monoclinic BeCl₆Li₄ (Cc) | r2SCAN+rVV10 | calculated density 1.91 g cm⁻³ | formation energy with respect to competing phases 22 meV atom⁻¹ | atomization energy per atom 3.65 eV atom⁻¹
monoclinic Ag₂BaSn₂ (C2/m), without spin polarization | r2SCAN+rVV10 | calculated density 7.40 g cm⁻³ | atomization energy per atom 3.55 eV atom⁻¹ | total DOS at the Fermi energy 0.349 per eV per atom [experiment: Ag2BaSn2 (ThCr2Si2 type, I4/mmm): density = 7.47 g/cm³ (X-ray density, X-ray diffraction)]
monoclinic O₁₉Sr₇W₄ (C2/m) | r2SCAN+rVV10 | calculated density 7.01 g cm⁻³ | formation energy with respect to competing phases -14 meV atom⁻¹ | atomization energy per atom 6.39 eV atom⁻¹
Ni2CuSi4 (R-3m) | r2SCAN meta-GGA | calculated density 5.33 g cm⁻³ | formation energy with respect to competing phases 260 meV atom⁻¹ | atomization energy per atom 4.61 eV atom⁻¹ | total DOS at the Fermi energy 0.37 per eV per atom
trigonal Ho₂O₂Se (P3̄m1) | HSE06 hybrid DFT | calculated density 8.67 g cm⁻³ | formation energy with respect to competing phases -83 meV atom⁻¹
orthorhombic indium(III) telluride (Imm2) | r2SCAN+rVV10 | calculated density 5.65 g cm⁻³ | formation energy with respect to competing phases 9 meV atom⁻¹ | atomization energy per atom 2.97 eV atom⁻¹ [experiment: In2Te3 (F-43m): cohesive energy = 2.72 eV per atom (heats of formation); In2Te3 (α, F-43m): density = 5.79 g/cm³ (300 K)]
CaIr2P2 (P3221) | r2SCAN meta-GGA | calculated density 9.06 g cm⁻³ | formation energy with respect to competing phases -28 meV atom⁻¹ | atomization energy per atom 5.65 eV atom⁻¹
baddeleyite-type NbON (P21/c) | optB86b-vdW | calculated density 6.35 g cm⁻³ | formation energy with respect to competing phases -47 meV atom⁻¹
orthorhombic GaGeMnO₅ (Pnnm) | r2SCAN+U | calculated density 4.53 g cm⁻³ | formation energy with respect to competing phases -9 meV atom⁻¹
Ta2W (I4/mmm) | r2SCAN meta-GGA | calculated density 17.53 g cm⁻³ | formation energy with respect to competing phases -1 meV atom⁻¹ | atomization energy per atom 8.04 eV atom⁻¹ | total DOS at the Fermi energy 0.89 per eV per atom
monoclinic nickel niobate (C2/c) | r2SCAN+U | calculated density 4.28 g cm⁻³ | formation energy with respect to competing phases 151 meV atom⁻¹
tetragonal HfSeTa (P4/nmm) | r2SCAN+rVV10 | calculated density 12.21 g cm⁻³ | formation energy with respect to competing phases 44 meV atom⁻¹ | atomization energy per atom 6.78 eV atom⁻¹ | total DOS at the Fermi energy 0.62 per eV per atom
rhombohedral Ho₆O₁₂W (R3̄) | r2SCAN+rVV10 | calculated density 9.08 g cm⁻³ | formation energy with respect to competing phases -18 meV atom⁻¹
cubic Co₃InN (Pm3̄m) | r2SCAN meta-GGA | calculated density 9.10 g cm⁻³ | formation energy with respect to competing phases 41 meV atom⁻¹ | atomization energy per atom 4.27 eV atom⁻¹ | total DOS at the Fermi energy 0.31 per eV per atom
orthorhombic CaO₄Tm₂ (Pnma) | r2SCAN meta-GGA | calculated density 7.94 g cm⁻³ | formation energy with respect to competing phases 40 meV atom⁻¹
tetragonal In₃K₂Mg₅ (I4/mmm) | r2SCAN meta-GGA | calculated density 3.12 g cm⁻³ | formation energy with respect to competing phases 8 meV atom⁻¹ | atomization energy per atom 1.89 eV atom⁻¹ | total DOS at the Fermi energy 0.31 per eV per atom
monoclinic CuKTe₂Zn (Cm), without spin polarization | r2SCAN+rVV10 | calculated density 5.27 g cm⁻³ | atomization energy per atom 2.95 eV atom⁻¹ [experiment: CuKTe2Zn (tetragonal, I4/mmm): density = 5.172 g/cm³ (X-ray density)]
tetragonal Ge₃NdRh (I4mm) | r2SCAN meta-GGA | calculated density 7.95 g cm⁻³ | formation energy with respect to competing phases -4 meV atom⁻¹ | total DOS at the Fermi energy 0.29 per eV per atom
orthorhombic Cu₆GeZn₂ (Cmcm) | r2SCAN meta-GGA | calculated density 8.76 g cm⁻³ | formation energy with respect to competing phases 36 meV atom⁻¹ | atomization energy per atom 3.39 eV atom⁻¹ | total DOS at the Fermi energy 0.28 per eV per atom
rhodarsenide (AsRh₂) | DFT (PBEsol) | calculated density 11.07 g cm⁻³ | formation energy with respect to competing phases 62 meV atom⁻¹ | total DOS at the Fermi energy 0.70 per eV per atom
rhombohedral NNd₂ (R3̄m) | rev-vdW-DF2 | calculated density 7.03 g cm⁻³ | formation energy with respect to competing phases 63 meV atom⁻¹ | total DOS at the Fermi energy 0.75 per eV per atom
tetragonal Ni₂O₄Zn (I4₁/a) | r2SCAN meta-GGA | calculated density 5.98 g cm⁻³ | formation energy with respect to competing phases -36 meV atom⁻¹ | atomization energy per atom 4.41 eV atom⁻¹
tetragonal AgInS₄Zn₂ (I4̄2m) | r2SCAN meta-GGA | calculated density 4.56 g cm⁻³ | formation energy with respect to competing phases 18 meV atom⁻¹ | atomization energy per atom 3.26 eV atom⁻¹
hexagonal Mg₂O₈V₃ (P6₃mc) | r2SCAN+U | calculated density 3.99 g cm⁻³ | formation energy with respect to competing phases 53 meV atom⁻¹